First-principles data

r2SCAN+rVV10//rev-vdW-DF2 predicts that the reaction RuF* → Ru* + F* on Ru(0001) precovered with 15.7 Si per nm² (1.02 nm² cell) (remark: the same calculation in rev-vdW-DF2 missed its lab check on clean surfaces' barriers; the barrier may be too high, as the path starts above the reactants' lowest state; the saddle has no imaginary mode on a rigid slab; the layer is metastable; an earlier saddle may be higher) has an ETS − EIS, with the adsorbed reactant as initial state of 0.52 eV, a reverse Ea relative to isolated adsorbed products of 0.76 eV and a change in transition-state energy from the clean surface, with both energies relative to the gas of -1.85 eV.

rev-vdW-DF2 predicts that the loss of one Cl atom from adsorbed MoO(CH3)Cl2 to the Mo(110) surface, leaving MoO(CH3)Cl* and Cl* (remark: this method missed its lab check; a bond is so stretched that an adsorbate may be little more than its pieces) has an ETS − EIS, with the adsorbed reactant as initial state of 0.16 eV.